compound; symmetry; system; theory; remark; result
α-quartz SiO2; P3221; Au on Si's site, net spin 0 μB at charge -1 and 1 μB at charge -2; HISS; "a lower electronic state was found; one vibration describes it poorly; such values missed their lab check"; "Huang–Rhys factor in charge state -1, starting from the geometry of charge state -2 110; effective phonon frequency ħΩ for charge state -1 in the -1/-2 configuration coordinate diagram 19 meV; Huang–Rhys factor in charge state -2, starting from the geometry of charge state -1 110; effective phonon frequency ħΩ for charge state -2 in the -1/-2 configuration coordinate diagram 18 meV; PL FWHM (0 K, hole capture, initial charge -2) 0.51 eV"
corundum (aluminum oxide); -; point defect Se_O, net spin 1 μB at charge +3 and 0 μB at charge +2, in a metastable form at charge +3 and +2; DFT (r2SCAN); "one charge is never the lowest (negative U); one vibration describes it poorly; such values missed their lab check"; "Huang–Rhys factor in charge state +3, starting from the geometry of charge state +2 58; effective phonon frequency ħΩ for charge state +3 in the +3/+2 configuration coordinate diagram 24 meV; Huang–Rhys factor in charge state +2, starting from the geometry of charge state +3 75; effective phonon frequency ħΩ for charge state +2 in the +3/+2 configuration coordinate diagram 26 meV; emission FWHM at 0 K for electron capture in charge state +3 0.58 eV"
monoclinic hafnia; -; (H_i + C_O) complex, on the O site with 3 Hf neighbours at a mean 2.08 Å, net spin 0 μB at charge +1 and 1 μB at charge 0; DFT (r2SCAN); "it has rearranged away from the named sites; a lower electronic state was found; one charge is never the lowest (negative U); one vibration describes it poorly; from an extrapolated curve; such values missed their lab check"; Huang–Rhys factor in charge state 0, starting from the geometry of charge state +1 67
beta-Si3N4; P63/m; Zn on Si's site, net spin 1 μB at charge +1 and 2 μB at charge 0; hybrid DFT (HSE06); "the spin is unsure; a lower electronic state was found; one vibration describes it poorly; from an extrapolated curve; such values missed their lab check"; Huang–Rhys factor in charge state +1, starting from the geometry of charge state 0 34
wurtzite AlN; P63mc; Ge on N's site, net spin 2 μB at charge +3 and 3 μB at charge +2; hybrid DFT (HSE06); "one charge is never the lowest (negative U); a lower electronic state was found; one vibration describes it poorly; such values missed their lab check"; "Huang–Rhys factor in charge state +3, starting from the geometry of charge state +2 23; effective phonon frequency ħΩ for charge state +3 in the +3/+2 configuration coordinate diagram 36 meV; Huang–Rhys factor in charge state +2, starting from the geometry of charge state +3 51; effective phonon frequency ħΩ for charge state +2 in the +3/+2 configuration coordinate diagram 49 meV; emission FWHM at 0 K for electron capture in charge state +3 0.50 eV"
bixbyite In2O3; Ia-3; vacancy of In, on the In site with 6 O neighbours at a mean 2.19 Å, net spin 0 μB at charge -1 and 1 μB at charge -2, in a metastable form at charge -1; HISS; "one charge is never the lowest (negative U); a lower electronic state was found; one vibration describes it poorly; such values missed their lab check"; "Huang–Rhys factor in charge state -1, starting from the geometry of charge state -2 35; effective phonon frequency ħΩ for charge state -1 in the -1/-2 configuration coordinate diagram 106 meV; effective phonon frequency ħΩ for charge state -2 in the -1/-2 configuration coordinate diagram 40 meV"
silicon (Si); -; point defect As_i, net spin 0 μB at charge +3 and 1 μB at charge +2; DFT (r2SCAN); "the same atoms are lower as another defect; it has rearranged away from the named sites; one charge is never the lowest (negative U); one vibration describes it poorly; from an extrapolated curve; such values missed their lab check"; Huang–Rhys factor in charge state +3, starting from the geometry of charge state +2 35
4H-silicon carbide; P63mc; point defect H_i, net spin 0 μB at charge +1 and 1 μB at charge 0; hybrid DFT (HSE06); "one charge is never the lowest (negative U); one vibration describes it poorly; such values missed their lab check"; "Huang–Rhys factor in charge state +1, starting from the geometry of charge state 0 16; effective phonon frequency ħΩ for charge state +1 in the +1/0 configuration coordinate diagram 160 meV; effective phonon frequency ħΩ for charge state 0 in the +1/0 configuration coordinate diagram 75 meV"
InGaZnO4; P2/m; interstitial H next to interstitial O, with its cations ordered, net spin 1 μB at charge +2 and 0 μB at charge +1, in a metastable form at charge +1; DFT (r2SCAN); "the pair isn't bound at some charges; one vibration describes it poorly; one charge would lose its carrier to a band; from an extrapolated curve; such values missed their lab check"; Huang–Rhys factor in charge state +2, starting from the geometry of charge state +1 20
tetragonal hafnium orthosilicate (HfSiO4); I41/amd; point defect V_O, net spin 0 μB at charge +2 and 1 μB at charge +1; DD-r2SCAN; "one charge is never the lowest (negative U); one vibration describes it poorly; such values missed their lab check"; "Huang–Rhys factor in charge state +2, starting from the geometry of charge state +1 39; effective phonon frequency ħΩ for charge state +2 in the +2/+1 configuration coordinate diagram 69 meV; Huang–Rhys factor in charge state +1, starting from the geometry of charge state +2 47; effective phonon frequency ħΩ for charge state +1 in the +2/+1 configuration coordinate diagram 44 meV; emission FWHM at 0 K for electron capture in charge state +2 0.41 eV; PL FWHM (0 K, hole capture, initial charge +1) 0.58 eV"
gallium(III) nitride (GaN); -; point defect Ga_i, net spin 1 μB at charge +2 and 0 μB at charge +1; hybrid DFT (HSE06); "one vibration describes it poorly; such values missed their lab check"; "Huang–Rhys factor in charge state +2, starting from the geometry of charge state +1 44; effective phonon frequency ħΩ for charge state +2 in the +2/+1 configuration coordinate diagram 20 meV; Huang–Rhys factor in charge state +1, starting from the geometry of charge state +2 41; effective phonon frequency ħΩ for charge state +1 in the +2/+1 configuration coordinate diagram 20 meV; PL FWHM (0 K, hole capture, initial charge +1) 0.36 eV"